Compound  Symmetry  Functional  Result  measured
C12H10O2PbS2  P21/c  r²SCAN+rVV10  avg. Bader vol. (Pb) 27.4 Å3; avg. Bader vol. (H) 5.1 Å3; avg. Bader vol. (C) 10.0 Å3; avg. Bader vol. (O) 16.2 Å3; avg. Bader vol. (S) 27.5 Å3  -
Y4Mg3Zn  P4/mmm  r²SCAN  R at λ = 450 nm 51 %; R at λ = 550 nm 52 %; R at λ = 633 nm 54 %; R at λ = 650 nm 54 %  -
caesium superoxide  C2/m  r²SCAN  rigidity modulus 8.2 GPa; tensile modulus 21.7 GPa; transverse contraction ratio 0.32; density 3.88 g/cm^3; bulk modulus 20.0 GPa; elastic anisotropy index Aᵁ 3.3  CsO2 (I4/mmm): density = 3.77 g/cm³ (292 K, pycnometry in toluene)
BaSrPdO4  I4mm  r²SCAN  wavelength at the reflectance minimum 540 nm; minimum reflectance of the dip 13 %  -
BaAl2Ge2  I4/mmm  r²SCAN  small-sphere absorption in water over the 400–700 nm range 14 μm²/μm³; small-sphere absorption in water over the 700–1350 nm range 4.6 μm²/μm³  -
Ce4HfO10  R-3m  r²SCAN shifted to the HSE06 gap  E_onset (direct absorption, α = 1/μm) 3.47 eV; calculated absorption threshold measured from the band-gap energy 0.33 eV; E_onset (direct absorption, α = 10/μm) 3.79 eV; absorption coefficient at 589 nm from direct transitions 0.00 per μm; η_max of an ideal 0.5 μm thick solar cell (direct transitions only) 1.8 %  -
La2TiTaN5  Cmc21  r²SCAN  La 5d orbital occupancy per atom 1.4; occupied La 5d band centre relative to the VBM -2.62 eV; La 4f orbital occupancy per atom 0.2; occupied La 4f band centre relative to the VBM -1.67 eV; Ti 3d orbital occupancy per atom 2.2; occupied Ti 3d band centre relative to the VBM -2.74 eV  -
La2Ni16Zn  R3m  r²SCAN  average volume per atom 12.9 Å³ per atom  -
NaZnRhF6  P-31c  r²SCAN  calculated smallest direct band-gap energy E_g,dir 2.79 eV  -
Ca2In9Ga  P4/mmm  r²SCAN  average volume per atom 25.4 Å³ per atom  -
CsK2NpO5  Immm  r²SCAN  hole effective mass along the b axis 3.7 mₑ; a-axis hole mass m_h,a 3.8 mₑ; hole effective mass along c 4.5 mₑ  -
BaSrAgSn  F-43m  r²SCAN  R at λ = 450 nm 60 %; R at λ = 550 nm 47 %; R at λ = 633 nm 37 %; R at λ = 650 nm 42 %  -
CaAgZnGa2  I-4m2  r²SCAN  width of the hyperbolic frequency range 0.00 eV; interband ε_2 averaged over 800–2500 nm 18  -
Cs3Rb2TlCl6  C2/m  r²SCAN+rVV10  rigidity modulus 7.2 GPa; tensile modulus 19.0 GPa; transverse contraction ratio 0.33; density 3.64 g/cm^3; bulk modulus 18.2 GPa; elastic anisotropy index Aᵁ 5.5  -
Tm5Ir3  P63/mcm  r²SCAN  N(E_F) including spin-orbit coupling 0.52 per eV per atom  -
Hf3ZrBi4  Pmmn  r²SCAN+rVV10  Bi 6p orbital occupancy per atom 3.4; DOS-weighted average of E − E_F over occupied Bi 6p states -2.54 eV  -
ZrPtGa  P-62m  r²SCAN  Zr 4d orbital occupancy per atom 2.9; DOS-weighted average of E − E_F over occupied Zr 4d states -2.92 eV; Pt 5d orbital occupancy per atom 8.8; DOS-weighted average of E − E_F over occupied Pt 5d states -4.34 eV; Ga 4s orbital occupancy per atom 1.2; DOS-weighted average of E − E_F over occupied Ga 4s states -7.24 eV  -
V2CrPtN  P4/mmm  r²SCAN  small-sphere absorption in water over the 400–700 nm range 13 μm²/μm³; small-sphere absorption in water over the 700–1350 nm range 4.2 μm²/μm³  -
Ba6Pt2Br3Cl  C2/m  r²SCAN+rVV10  calculated energy gap 0.00 eV  -
TlZnGaO4  R3m  r²SCAN  mean net atomic charge of Tl from Bader analysis 1.63 e; mean net atomic charge of Zn from Bader analysis 1.33 e; mean net atomic charge of Ga from Bader analysis 1.96 e; mean net atomic charge of O from Bader analysis -1.23 e  -
C14H8AgN5  C2/c  HSE06  calculated energy gap 2.72 eV  -
Nb14PtSn  Cmmm  r²SCAN  second-order elastic constant C44 60.8 GPa; second-order elastic constant C55 33.8 GPa; second-order elastic constant C66 44.6 GPa  -
C9H9CrNO7  Cc  r²SCAN with spin–orbit coupling  spin splitting of the valence band 0.00 meV; spin splitting of the conduction band 0.00 meV  -
perovskite potassium copper trifluoride  I4/mcm  r²SCAN  second-order elastic constant C11 89.0 GPa; second-order elastic constant C12 35.1 GPa; second-order elastic constant C13 46.9 GPa; second-order elastic constant C33 151 GPa; second-order elastic constant C44 30.4 GPa; second-order elastic constant C66 31.5 GPa  -